DFT results

MgAlCrS$_4$ [Imma] by r2SCAN meta-GGA → quadrupole coupling size (Al) 1.12 MHz, highest NQR line (Al) 0.336 MHz, field gradient Vzz (Cr) -0.76 ×10²¹ V/m², field gradient's asymmetry (Cr) 0.40, quadrupole coupling size (Cr) 2.77 MHz, highest NQR line (Cr) 1.42 MHz
ErB2C2 [#127] by r2SCAN meta-GGA → elastic constant (C11) 546 GPa, elastic constant (C12) 229 GPa, elastic constant (C13) 38.0 GPa, elastic constant (C33) 246 GPa, elastic constant (C44) 94.8 GPa, elastic constant (C66) 183 GPa